Computed values

Q: What does r²SCAN+rVV10 give for rhombohedral Ag6RuCl12 (space group R-3)?
A: The volume is 22.5 Å³/atom.

Task: estimate the r²SCAN result for monoclinic Fe2Ni8Cu (space group C2/m).
Answer: magnetisation 1.11 T and spin polarisation at Fermi level -66 %

Q: What does r²SCAN give for tetragonal Hf5N4 (space group I4/m)?
A: The energy of formation is -1.70 eV/atom.

Q: What does r²SCAN give for cubic PuRu3C (space group Pm-3m)?
A: The unscreened plasma energy of free electrons is 4.31 eV, the least unscreened plasma energy over polarisations is 4.14 eV, the lowest plasmon is 12.84 eV, the sunlight absorbed by an opaque piece is 45 %, the daylight through a 10 nm film is 19 % and the mean interband ε2 from 800 to 2500 nm is 32.